* OH-terminated α-cristobalite SiO2(101) with 4.9 single Si-OH groups per nm², band of the Hf-O stretch of O bonded to C and Hf (mixed with the Hf-C stretch of CH3 bonded to Hf; one mode per cell) at the reacting site after the step O-H* + Hf(MeCp)2Me(OMe) → O-Hf(MeCp)Me(OMe)* + MeCpH, A_cell = 1.6 nm²: rev-vdW-DF2 (remark: such values missed their lab check in r2SCAN+rVV10; the product may have lower forms) harmonic vibrational wavenumber ν̃ 457 cm^-1